Computed values

sapphire (aluminium oxide), Mg–Ga complex (Mg_Al–Ga_Al), charge +2, spin 3/2, about C1 symmetry, nucleus: O with 4 Al at 1.87 to 2.02 Å, 4.47 Å from the atom with the most spin; PBEsol on HSE06 geometries; isotropic ¹⁷O HFCC -4.16 MHz; ¹⁷O dipolar hyperfine coupling T (A∥ = a_iso + 2T) -8.58 MHz; ¹⁷O quadrupolar coupling constant C_Q -1.15 MHz; Voronoi spin population of the atom 0.158 electrons
α-cristobalite SiO2(101) with 4.9 single silanols per nm², O atom (in CH3AlClO3; bonded to O and C; accepting an H bond from O) of the adsorbed product of the step O-AlMeCl* + O3 → O-AlCl(CH2-OOOH)* (earlier: AlMe2Cl monomer binds at O-H and loses Me as CH4), coverage 0.61 per nm²; PBEsol ΔSCF on r²SCAN+rVV10 geometries (remark: not checked against measurements; the product may have lower forms); O 1s core-level shift with respect to O bound to another O in gaseous O₃ -1.78 eV
bare bixbyite In2O3(111), surface O atom (bonded to 3 In, and to B of the adsorbate; 0.2 Å above the adsorbate-free surface's top heavy atom) beside reacted BCl3 (split into BCl2 (on O) and Cl (on In)), coverage 0.56 per nm²; r²SCAN ΔSCF on r²SCAN+rVV10 geometries (remark: its lab check passed, but had no case like this; other products may be lower); O 1s core-level binding energy (CLBE, from the surface's pre-adsorption vacuum level, aligned to one measured peak) 536.77 eV; O 1s core-level shift with respect to the substrate line 1.83 eV; initial-state contribution to the O 1s core-level shift relative to the substrate peak 0.94 eV; final-state (screening) contribution to the O 1s binding energy shift from the substrate line 0.89 eV
the aqueous conversion of [Hg(C2H4NO2)2(H2O)2] (distorted octahedral, singlet, ligand bound by 2 amine N and 2 carboxyl O) to [Hg(C2H4NO2)2(H2O)] (seesaw, singlet, ligand bound by 2 amine N and 1 carboxyl O), balanced by liquid water; ligand, in any protonation state: glycinate; r²SCAN-D4/SMD//B3LYP-D4 with no outer waters (remark: not checked against measurements); ΔG° at 25 °C -0.4 kJ/mol
clean h-La₂O₃(0001) surface, Cl atom (bonded to 2 La of the surface) of reacted SiHCl3 (split into Cl2HSi (on La and O) and Cl (on La)), θ = 0.83 nm⁻²; HSE06 ΔSCF on r²SCAN+rVV10 geometries (remark: not checked against measurements; other products may be lower; a little less sure, as it converged slowly); Cl 2p3/2 XPS chemical shift referenced to the Cl atom bonded to Si in the free SiHCl₃ molecule -4.19 eV
orthorhombic (Pca2_1) ZrO₂(001) ferroelectric capacitor with Mo(110) electrodes at zero bias, 8 cation planes thick, bcc Mo strained to fit the film, abrupt single-domain model, polarization counted from cubic fluorite, with 1/2 H added for each outermost cation at its top interface, polarized toward the top interface; PBEsol on r²SCAN+rVV10 geometries (remark: not checked against measurements); top-interface n-type SBH change from its stoichiometric value -0.06 eV
amorphous Zn2SiO4, reaction Zn-O + H2 → Zn-H + H-O of one molecule with one Zn-O bond, at one 1.94 Å bond picked as typical, with the attacked Zn bonded to 4 O, and the leaving O to 1 Si and 2 Zn at angles of 101° and 134° to the bond; rev-vdW-DF2 on r²SCAN+rVV10 geometries (remark: not checked against measurements; a learned potential made the glass; the search is unsure in glasses with a metal); energy of the pre-reaction complex relative to the gas-phase molecule and the bare glass 0.55 eV
amorphous Ga-Zn mixed oxide with a molar Ga-to-Zn ratio of 1:1, H atom (neighbours Zn at 1.65 Å (which has 3 O), Zn at 1.79 Å (4 O); nearest O at 2.67 and 2.68 Å) at interstitial H (charge -1; as H on metal; nearest metals Zn at 1.6 Å, Zn at 1.8 Å, Ga at 2.8 Å, Zn at 2.9 Å and Zn at 2.9 Å); r2SCAN (remark: such values missed their lab check, which had only other elements; a learned potential made the glass; usually not the lowest form at this charge); quadrupolar coupling C_Q(²H) 0.064 MHz; EFG asymmetry parameter η 0.22
amorphous In-Zn mixed oxide with a molar In-to-Zn ratio of 2:1, O atom (neighbours Zn at 1.91 Å (which has 4 O), Zn at 1.93 Å (4 O), In at 2.10 Å (6 O)), quenched sample no. 5, free of defects, convolved with a 1 eV broadening function, energies calibrated on the observed peak of ZnO; r²SCAN with half a core hole (remark: not checked against measurements; a learned potential made the glass); X-ray absorption cross-section σ at O K-edge peak 1 of 4 0.71 Mb; O K-edge absorption cross section at the 2nd of 4 peaks 1.00 Mb; maximum cross-section of the 3rd of 4 peaks in the O K-edge absorption spectrum 0.73 Mb; maximum cross-section of the 4th of 4 peaks in the O K-edge absorption spectrum 0.54 Mb
tetragonal (P42/nmc) HfO₂ co-doped with 3.12 at.% Sr and 3.12 at.% Mo (cation basis), stress-free, Hf₃₀SrMoO₆₄ SQS supercell, one configuration; PBEsol (remark: not checked against measurements; the tetragonal cell is distorted, and is tetragonal only on average; the cell is held, and may deform if free); ⟨ε_∞⟩ 5.19
bare InAs(110) surface, surface As atom (bonded to H and 3 In; 0.4 Å below the adsorbate-free surface's top heavy atom) beside the adsorbed product of the step H2S → SH* + H* (H2S dissociates at a bond to H), θ = 0.64 nm⁻²; HSE06 ΔSCF on r²SCAN+rVV10 geometries (remark: its lab check passed, but had no case like this; its calibration, in a metal, may not carry over; the product may have lower forms); As 3d5/2 core-level binding energy (CLBE, from the surface's pre-adsorption vacuum level, aligned to one measured peak) 45.99 eV
Ga₂O₃ (amorphous), reaction Ga-O + NH3 → Ga-NH2 + H-O of one molecule with one Ga-O bond, one bond chosen as representative, 1.88 Å long, coordination 4 O at the attacked Ga and 3 Ga at the leaving O, angles to the bond at that O 123° and 136°; r²SCAN on r²SCAN+rVV10 geometries (remark: not checked against measurements; a learned potential made the glass; other bonds change too; the search is unsure in glasses with a metal); energy of the pre-reaction complex relative to the gas-phase molecule and the bare glass 0.80 eV